Calculated properties

According to r²SCAN, FeNi₂Ir (I-4m2) has a magnetic moment per atom of 0.00 μB/atom.
At the r²SCAN level, Ce₆Mg₂₃Sb (Fm-3m) shows a magnetic moment per atom of 0.09 μB/atom.
According to r²SCAN, La₃Tc₂O₁₀ (C2/m) has a magnetic moment per atom of 0.00 μB/atom.
At the r²SCAN level, CaAm₂(BO₃)₂ (C2/m) shows a magnetic moment per atom of 1.27 μB/atom.
According to r²SCAN+U+rVV10, Rb₃Na₃MnBr₈ (R-3m) has a magnetic moment per atom of 0.33 μB/atom.
According to r²SCAN, VCo₂Cu (Fm-3m) has a magnetic moment per atom of 0.00 μB/atom.
According to r²SCAN, Ti₅Fe₄In (P4/mmm) has a magnetic moment per atom of 0.17 μB/atom.
At the r²SCAN level, Eu₃Pd₂P₄ (C2/m) shows a magnetic moment per atom of 2.24 μB/atom.
At the r²SCAN+rVV10 level, CaScBi (P4/nmm) shows a magnetic moment per atom of 0.00 μB/atom.
According to r²SCAN, Nb8Fe (Fmmm) has a magnetic moment per atom of 0.00 μB/atom.
According to r²SCAN+U+rVV10, K6NiBr8 (Fm-3m) has a magnetic moment per atom of 0.13 μB/atom.
At the r²SCAN+U level, NaCoHP₂O₇ (P1) shows a magnetic moment per atom of 0.00 μB/atom.
According to r²SCAN+U, Li₂Mn₃SbO₈ (C2/m) has a magnetic moment per atom of 0.29 μB/atom.
According to r²SCAN+U, K₃Ce(PO₄)₂ (P2₁/m) has a magnetic moment per atom of 0.07 μB/atom.
At the r²SCAN+U level, NaLiUCl6 (P-31c) shows a magnetic moment per atom of 0.22 μB/atom.
According to r²SCAN+U, Bi₅Fe₂O₁₂ (C2/m) has a magnetic moment per atom of 0.00 μB/atom.
According to r²SCAN, YFe2Ni (R-3m) has a magnetic moment per atom of 1.27 μB/atom.
According to r²SCAN+rVV10, Ba₁₂In₃O₄ (Im-3) has a magnetic moment per atom of 0.00 μB/atom.
According to r²SCAN, Mg₂MnTaN₄ (P2/m) has a magnetic moment per atom of 0.48 μB/atom.
At the r²SCAN level, Ta₆MnFe (I4/mmm) shows a magnetic moment per atom of 0.00 μB/atom.
According to r²SCAN+U+rVV10, NaCoBr₃ (Ama2) has a magnetic moment per atom of 0.00 μB/atom.
At the r²SCAN level, Fe₆RhPd (Cmmm) shows a magnetic moment per atom of 2.37 μB/atom.
At the r²SCAN level, MgZr2Co2 (P4/mbm) shows a magnetic moment per atom of 0.00 μB/atom.
At the r²SCAN level, mu-Nb₆Co₇ shows a magnetic moment per atom of 0.00 μB/atom.